According to r2SCAN+rVV10, tetragonal Ba$_{2}$Nb$_{5}$O$_{9}$(001) with a cubic TiN(100) overlayer has a W$_{sep}$ of 2.57 J m-2, a smallest cross-interface atomic separation of 2.10 Å and a contact potential V$_{c}$ of -0.321 eV.
According to r2SCAN with HSE06 band edges, the a-Al$_{2}$O$_{3}$/CaTl interface (remark: a learned potential made the glass; doubtful) has a p-SBH of 4.99 eV.
According to r2SCAN+rVV10 with HSE06 band edges, monolayer MoSe2 on Ti(10-11) (remark: the sheet didn't stay whole; this method failed a lab check: a barrier's change between two contacts, against spectra) has an n-SBH of 0.943 eV and a p-SBH of 0.863 eV.
According to r2SCAN+rVV10, Pm-3m TmMg(100) on Fm-3m Ca(100) has a W$_{sep}$ of 1.40 J m-2, a smallest cross-interface atomic separation of 3.53 Å and a contact potential V$_{c}$ of 0.287 eV.
According to r2SCAN+rVV10, tetragonal HfO$_{2}$(001) with a cubic Ni(110) overlayer, coincidence cell 2 (remark: this method failed a lab check: work of separation) has a W$_{sep}$ of 1.68 J m-2.
At the r2SCAN+rVV10 level, orthorhombic MgGeN$_{2}$(100) with a cubic NaH(100) overlayer shows a W$_{sep}$ of 1.16 J m-2, a smallest cross-interface atomic separation of 1.61 Å and an interface dipole Δ of -2.52 eV.
According to DFT-HSE06, As1 Be1 P1 Sn1 (Cc) has a calculated smallest direct gap of 1.55 eV and a calculated band-gap energy (incl. SOC) of 1.33 eV.
According to r2SCAN+rVV10 with HSE06 band edges, monolayer MgCl$_{2}$ stacked on monolayer PtO$_{2}$ (remark: this method failed a lab check: barrier for holes) has a valence-band offset (PtO$_{2}$ minus MgCl$_{2}$) of 0.925 eV.